Pd9Al2Sn (P-3m1) / SCAN (remark: doubtful: it includes the strain energy of another functional's geometry) / Pd$_{3}$Sn–Pd$_{3}$Al mixing energy (Pm$\bar{3}$m endmembers as reference): 14.71 meV atom⁻¹
Sn$_{2}$AlPd$_{9}$ (P$\bar{3}$m1, no. 164) / DFT-LDA (remark: doubtful: it includes the strain energy of another functional's geometry) / Pd$_{3}$Sn–Pd$_{3}$Al mixing energy (Pm$\bar{3}$m endmembers as reference): 10.28 meV atom⁻¹